First-principles data

Within rev-vdW-DF2, Ge_Ga in TiNbMoGa (P4mm) (substitution level 1/8) is found to have a density of states within about 0.4 eV of the Fermi energy of 0.544 states/eV per atom. Within rMS-RPBEl, Y_Pt× (5-fold site) in Y2Pt3AgGe4 (P-4m2) (30 atoms/cell) is found to have a density of states within about 0.4 eV of the Fermi energy of 0.391 states/eV per atom. Within optPBE-vdW, Ag substituting for Ir in IrRhCoAl3 (P4mm) (1 in 4) is found to have a density of states within about 0.4 eV of the Fermi energy of 0.372 states/eV per atom, a spin polarisation of the electronic states near the Fermi level of 12.20 %, a total magnetization of the cell of 2.23 μB and a max. atomic spin moment m_s of 0.586 μB. Within r²SCAN, layered perovskite Sr2RuO4 is found to have a density of states within about 0.4 eV of the Fermi energy of 0.462 states/eV per atom. Within LDA, Ca2Ni3As4 (P4mm) is found to have a density of states within about 0.4 eV of the Fermi energy of 0.562 states/eV per atom. HfTiPd2Ge4 (P4mm) was studied in r²SCAN, where its density of states within about 0.4 eV of the Fermi energy equals 0.546 states/eV per atom. L12-ordered Au3Cu was studied in OFR2, where its density of states within about 0.4 eV of the Fermi energy equals 0.276 states/eV per atom. Pt_Ru in YRuIn3 (Pm-3m) (substitution level 1/6) was studied in LDA, where its density of states within about 0.4 eV of the Fermi energy equals 0.457 states/eV per atom.